Calculated properties

Task: estimate the BEEF-vdW on rescaled rev-vdW-DF2 geometries result for diffusion of N toward the bulk at the stepped Ru(10-15) surface (nitrogen coverage 1.0 nm⁻², from the most favorable site on the surface to the most favorable one at most 2.15 Å beneath it) (remark: the same calculation in rev-vdW-DF2 missed its lab check).
Answer: effective barrier for the overall process, ZPE not included 1.61 eV

Task: estimate the r2SCAN+rVV10 result for the ligand transfer F* + Ga(NMe2)3 → NMe2* + GaF(NMe2)2, which hands NMe2 to a top Li atom (originally bonded to 5 F) on LiF surface with (100) orientation (surface unit cell of 1.18 nm²) (remark: this method missed its lab check on barriers; a higher saddle may lie on the way; a lower path may exist; no saddle was found; the product has a lower form).
Answer: overall energy barrier, desorption included (largest energy rise from any state to any later state) 4.29 eV

Task: estimate the rev-vdW-DF2//r2SCAN+rVV10 result for the etch step (*N)3Si(NH2) + HF(g) + H2O(g) → (*N)3SiF + H2O(g) + NH3(g) (HF replacing NH2, with H2O as the proton's relay) on β-phase Si3N4 (10-10) surface functionalized with NH2 at 4.5 groups/nm² and NH at 4.5 groups/nm² (1.32 nm² supercell) (remark: r2SCAN+rVV10 missed its lab check on barriers; a better way to the gas may need less).
Answer: overall activation energy (maximum energy rise from any state to any later state, desorption included) 1.06 eV

Task: estimate the BEEF-vdW on rescaled rev-vdW-DF2 geometries result for inward diffusion of O at the Si/Ti-terminated TiSi(210) surface (axes b < c < a, 1.0 O atoms/nm², from its most stable site on the surface to that up to 2.15 Å deep) (remark: not checked against measurements).
Answer: effective barrier for the overall process, ZPE not included 2.10 eV

Q: What does rev-vdW-DF2//r2SCAN+rVV10 give for the etch step *TiF + *F → TiF2(g) (the Ti is an adatom, and takes F from the terrace) on Ti(0001) + 3.4 F nm⁻² (terrace) (surface unit cell of 1.19 nm²) (remark: not checked against measurements; its electronic state is in doubt; r2SCAN+rVV10's magnetism here may be an artefact; the open-shell product is less sure)?
A: The overall energy barrier, desorption included (largest energy rise from any state to any later state) is 4.40 eV.

Task: estimate the BEEF-vdW on rescaled rev-vdW-DF2 geometries result for Cl in-diffusion at Si-terminated IrSi(011) (axes b < a < c, 1.3 Cl atoms/nm², from its most stable site on the surface to that up to 2.15 Å deep) (remark: not checked against measurements; a whole plane shifted sideways, so it may depend on the slab's size; the saddle leads to a state with a displaced host atom).
Answer: effective barrier for the overall process, ZPE not included 7.16 eV

Task: estimate the r2SCAN+rVV10 on rescaled rev-vdW-DF2 geometries result for diffusion of F toward the bulk at the stepped Ir(211) surface (initial state: most stable subsurface site down to 2.15 Å, final state: most stable site 2.15–4.3 Å deep, moving atom: the most weakly adsorbed of 7 F per cell (9.6 nm⁻²), others remain adsorbed) (remark: not checked against measurements; metastable, as a structure with a displaced host atom lies over 1 eV lower; a lower minimum on the outer side makes the barrier from there higher; the saddle leads to a state with a displaced host atom).
Answer: effective barrier for the overall process, ZPE not included 1.05 eV

Task: estimate the rev-vdW-DF2 result for N diffusion into the Mo(111) surface (initial state: most stable subsurface site down to 2.15 Å, final state: most stable site 2.15–4.3 Å deep, moving atom: the most weakly adsorbed of 5 N per cell (9.7 nm⁻²), others remain adsorbed) (remark: not checked against measurements; the layer reconstructs the surface, and other reconstructions may be lower; metastable, as a structure with one of the layer's atoms under the surface lies lower; a whole plane shifted sideways, so it may depend on the slab's size; a lower minimum on the outer side makes the barrier from there higher; the saddle leads to a state with another adatom moved).
Answer: effective barrier for the overall process, ZPE not included 1.25 eV, ZPE-corrected barrier minus uncorrected barrier -0.02 eV and frequency factor at 300 °C 7.3e+12 s⁻¹

Q: What does rev-vdW-DF2 give for O in-diffusion at Al-terminated RuAl(100) (most weakly bound O adatom at a coverage of 9.8 atoms/nm² (7 per cell), the rest remaining adsorbed, from its most stable surface site to its most stable subsurface site within 2.15 Å of the surface) (remark: not checked against measurements; the layer reconstructs the surface, and other reconstructions may be lower; a whole plane shifted sideways, so it may depend on the slab's size; the saddle leads to a state with another adatom moved)?
A: The effective barrier for the overall process, ZPE not included is 1.06 eV.

Q: What does rev-vdW-DF2//r2SCAN+rVV10 give for the etch step (*O)2Si(OH)2 + HF(g) + NH3(g) → (*O)SiF(OH)2 + *OH + NH3(g) (HF breaking the Si-O back bond, with NH3 as the proton's relay) on amorphous SiO2 with an OH coverage of 4.1 nm⁻² (initial first coordination shell of one Si: four O neighbors at 1.60, 1.63, 1.64, 1.64 Å, in-plane cell area 1.45 nm²) (remark: r2SCAN+rVV10 missed its lab check on barriers; a better way to the gas may need less; a higher saddle may lie on the way; one patch of a glass that a learned potential made; one site of one small amorphous model; the saddle covers only a later part of the step; the surface is metastable, as it has a lower form)?
A: The overall energy barrier, desorption included (largest energy rise from any state to any later state) is 1.35 eV.

Task: estimate the rev-vdW-DF2 result for outward diffusive transport of F at the mixed Si–Ti termination of Ti5Si3(0001) (weakest-bound F_ads of 5 per cell (10.4 atoms nm⁻²), starting 2.15–4.3 Å below the surface and ending in the first 2.15 Å below it, both at minimum-energy sites, coadsorbates staying on the surface) (remark: not checked against measurements).
Answer: effective barrier for the overall process, ZPE not included 1.06 eV, ZPE-corrected barrier minus uncorrected barrier 0 eV and frequency factor at 300 °C 3.1e+12 s⁻¹

Q: What does BEEF-vdW on rescaled rev-vdW-DF2 geometries give for outward diffusion of H at the Al-terminated Al3Ti(110) surface (1.4 H atoms/nm², from its most stable site 2.15 to 5 Å deep to that up to 2.15 Å deep) (remark: not checked against measurements)?
A: The effective barrier for the overall process, ZPE not included is 0.21 eV.

Task: estimate the rev-vdW-DF2//r2SCAN+rVV10 result for the reaction N-H* + HfCl4 → N-HfCl3* + HCl (first ligand exchange) on aminated monoclinic HfO2(001), with 3.8 bridging NH2 and 3.8 bridging OH per nm² (surface cell area 1.06 nm²) (remark: r2SCAN+rVV10 missed its lab check on barriers; other bonds change too; the path ends above the lowest product, and the step's own rise may be far lower).
Answer: overall activation energy, largest rise from any state to a later one, with desorption included 1.98 eV

Q: What does RPBE on rescaled rev-vdW-DF2 geometries give for carbon in-diffusion at the ferromagnetic cobalt(0001) surface (C areal density 2.1 nm⁻², from the energetically preferred site in the top 2.15 Å to that 2.15–4.3 Å below the surface) (remark: the same calculation in rev-vdW-DF2 missed its lab check; a lower route may have been missed)?
A: The effective barrier for the overall process, ZPE not included is 1.70 eV.

Task: estimate the rev-vdW-DF2 result for F out-diffusion at the Rh(110) surface (θ_F = 1.6 nm⁻², IS: lowest subsurface minimum at depth ≤ 2.15 Å, FS: lowest on-surface minimum) (remark: not checked against measurements; a host atom moved far off its site; the saddle leads to a state with a displaced host atom).
Answer: effective barrier for the overall process, ZPE not included 0.48 eV, ZPE-corrected barrier minus uncorrected barrier -0.02 eV and frequency factor at 300 °C 5e+12 s⁻¹

Task: estimate the r2SCAN+rVV10 on rescaled rev-vdW-DF2 geometries result for inward diffusion of F at the Si-terminated (10-11) facet of the hexagonal phase of MoSi2 (initial state: most stable subsurface site down to 2.15 Å, final state: most stable site 2.15–4.3 Å deep, moving atom: the most weakly adsorbed of 7 F per cell (9.8 nm⁻²), others remain adsorbed) (remark: not checked against measurements; a whole plane shifted sideways, so it may depend on the slab's size).
Answer: effective barrier for the overall process, ZPE not included 1.15 eV

Q: What does r2SCAN+rVV10 on rescaled rev-vdW-DF2 geometries give for outward diffusion of O at the Pd(111) surface (the most weakly bound atom of an adsorbed layer of 10.1 O atoms/nm² (6 per cell), with the others left on the surface, from its most stable site 2.15 to 4.3 Å deep to that up to 2.15 Å deep) (remark: not checked against measurements; the saddle leads to a state with another adatom moved)?
A: The effective barrier for the overall process, ZPE not included is 0.66 eV.

Task: estimate the rev-vdW-DF2 result for outward diffusion of S at the Al/Rh-terminated RhAl(110) surface (1.3 S atoms/nm², from its most stable site 2.15 to 4.3 Å deep to that on the surface) (remark: not checked against measurements; metastable, as a structure with a displaced host atom lies lower; the saddle leads to a state with a displaced host atom).
Answer: effective barrier for the overall process, ZPE not included 0.10 eV, ZPE-corrected barrier minus uncorrected barrier -0.03 eV and frequency factor at 300 °C 7.8e+12 s⁻¹

Task: estimate the r2SCAN+rVV10 result for the ligand transfer F* + Al(CH3)3 → CH3* + AlF(CH3)2, which hands CH3 to a top In atom (originally bonded to 3 O and 3 F; already with 2 CH3 in place of as many F; already 2.7 Å from its original site) on fluorinated bixbyite In2O3(111), with 3.4 F per nm² (1.78 nm² cell) (remark: this method missed its lab check on barriers; a higher saddle may lie on the way; other bonds change too; the reagent may bind far more strongly at the surface's O).
Answer: overall energy barrier, desorption included (largest energy rise from any state to any later state) 2.81 eV

Q: What does RPBE//r2SCAN+rVV10 give for the etch step *Ga + *AsH + HF(g) + NH3(g) → *Ga-F + *AsH-H + NH3(g) (HF splitting its H-F bond over Ga and AsH, with NH3 as the proton's relay) on fully OH- and H-capped GaAs(110), with one OH atop each uppermost Ga and one H atop each uppermost As (surface unit cell of 1.35 nm²) (remark: not checked against measurements; a better way to the gas may need less; other bonds change too; the surface is metastable, as it has a lower form)?
A: The overall energy barrier, desorption included (largest energy rise from any state to any later state) is 1.76 eV.

Q: What does rev-vdW-DF2//r2SCAN+rVV10 give for the etch step (*O)2(*SiCl)SiCl → the surface without it + SiCl2(g) (SiCl2 leaving, with its neighbour's Cl; O inserted in two of its back bonds) on Si(100)-(2×1), with one Cl on each dimer atom (1.18 nm² cell) (remark: r2SCAN+rVV10 missed its lab check on barriers; a spin crossing wasn't calculated; for the first to leave a perfect terrace; other bonds change too; the products lie above the transition state; the saddle covers only part of the step)?
A: The overall activation energy (maximum energy rise from any state to any later state, desorption included) is 3.03 eV.

Task: estimate the r2SCAN+rVV10 on rescaled rev-vdW-DF2 geometries result for outward hopping of C at the Si termination of ZrSi2(021) (axes c < a < b, 1.6 C atoms/nm², from its most stable site 2.58 to 5.16 Å deep to that up to 2.58 Å deep) (remark: not checked against measurements).
Answer: effective barrier for the overall process, ZPE not included 0.90 eV

Task: estimate the BEEF-vdW on rescaled rev-vdW-DF2 geometries result for O out-diffusion at the Pt(111) surface (adsorbate density 10.6 O nm⁻² (5/cell), subsurface-to-surface path of the weakest-bound atom between its lowest-energy sites, initial depth up to 2.15 Å, remaining adsorbates on the surface) (remark: not checked against measurements; the layer reconstructs the surface, and other reconstructions may be lower).
Answer: effective barrier for the overall process, ZPE not included 0.87 eV

Task: estimate the ωB97M-V//r2SCAN+rVV10 result for the ligand transfer F* + CF3COOH → CF3COO* + HF, which hands CF3COO to a top Zn atom (originally bonded to 4 F and 1 O) on fluorinated ZnO(10-10) in the wurtzite structure, 11.9×10¹⁴ F/cm² (surface unit cell of 1.34 nm²) (remark: r2SCAN+rVV10 missed its lab check on barriers; a lower path may exist; the barrier may be largely the molecule's release from another site; the product has a lower form; the saddle may be that of another motion; the surface is metastable, as it has a lower form).
Answer: overall energy barrier, desorption included (largest energy rise from any state to any later state) 0.93 eV

Task: estimate the BEEF-vdW on rescaled rev-vdW-DF2 geometries result for outward hopping of atomic fluorine at Si-terminated tetragonal WSi2(112) (adsorbate density 4.8 F nm⁻² (4/cell), subsurface-to-surface path of the weakest-bound atom between its lowest-energy sites, initial depth up to 2.15 Å, remaining adsorbates on the surface) (remark: not checked against measurements; a host atom moved far off its site; the saddle leads to a state with another adatom moved).
Answer: effective barrier for the overall process, ZPE not included 0.92 eV

Q: What does r2SCAN+rVV10 give for the ligand transfer F* + HCl → Cl* + HF, which hands Cl to a top Pb atom (originally bonded to 7 F) on β-PbF2 (111) surface (surface unit cell of 1.35 nm²) (remark: this method missed its lab check on barriers; a higher saddle may lie on the way; no saddle was found; other bonds change too)?
A: The overall energy barrier, desorption included (largest energy rise from any state to any later state) is 0.72 eV.

Q: What does RPBE//r2SCAN+rVV10 give for the reaction SiH2Cl* + H* → SiH2* + HCl(g) (elimination from an adsorbed fragment; the group's Cl leaves with the other site's H) at neighbouring atoms of two dimers in one row (Ge-SiH2Cl and Ge-H) on otherwise H-covered Ge(001)-2×1 (2.56 nm² cell) (remark: not checked against measurements; the path ends above the lowest product, and the step's own rise may be far lower; the path's product lies well above the lowest)?
A: The overall activation energy, largest rise from any state to a later one, with desorption included is 2.49 eV.

Q: What does RPBE on rescaled rev-vdW-DF2 geometries give for inward diffusion of N at the W(100) surface (1.2 N atoms/nm², from its most stable site up to 2.15 Å deep to that 2.15 to 4.3 Å deep) (remark: the same calculation in rev-vdW-DF2 missed its lab check)?
A: The effective barrier for the overall process, ZPE not included is 1.31 eV.

Task: estimate the ωB97M-V//r2SCAN+rVV10 result for the ligand transfer F* + Ga(CH3)3 → CH3* + GaF(CH3)2, which hands CH3 to a top Zr atom (originally bonded to 5 F and 3 O) on fluorinated monoclinic ZrO2(-111), with 18.0 F per nm² (1.33 nm² cell) (remark: r2SCAN+rVV10 missed its lab check on barriers; a lower path may exist; a more strongly bound state lies off this path; the starting site has a lower form; the surface is metastable, as it has a lower form).
Answer: overall energy barrier, desorption included (largest energy rise from any state to any later state) 1.54 eV

Task: estimate the RPBE on rescaled rev-vdW-DF2 geometries result for N in-diffusion at Si-terminated NbSi2(10-12) (most weakly bound N adatom at a coverage of 4.9 atoms/nm² (5 per cell), the rest remaining adsorbed, from its most stable surface site to its most stable subsurface site within 2.15 Å of the surface) (remark: not checked against measurements).
Answer: effective barrier for the overall process, ZPE not included 1.09 eV

Q: What does RPBE//r2SCAN+rVV10 give for the ligand transfer F* + GaCl3 → Cl* + GaFCl2, which hands Cl to a top In atom (originally bonded to 6 F) on InF3 surface with (01-12) orientation (surface unit cell of 1.17 nm²) (remark: r2SCAN+rVV10 missed its lab check on barriers; a higher saddle may lie on the way; a more strongly bound state lies off this path)?
A: The overall energy barrier, desorption included (largest energy rise from any state to any later state) is 1.09 eV.

Q: What does r2SCAN+rVV10 on rescaled rev-vdW-DF2 geometries give for N out-diffusion at the Cu(100) surface (weakest-bound N_ads of 3 per cell (5.1 atoms nm⁻²), starting 2.15–4.3 Å below the surface and ending in the first 2.15 Å below it, both at minimum-energy sites, coadsorbates staying on the surface) (remark: not checked against measurements)?
A: The effective barrier for the overall process, ZPE not included is 1.06 eV.